DFT results

GaAs (gallium arsenide), arsenic-on-gallium antisite defect, charge +1, spin 1/2, about Td symmetry, nucleus: As with 4 As at 2.53 to 2.54 Å, part of the defect, 2.53 Å from the atom with the most spin
functional: r²SCAN on HSE06 geometries
quadrupole coupling eQVzz/h of ⁷⁵As: 0.00 MHz
net spin on the atom (in its Voronoi cell): 0.046 electrons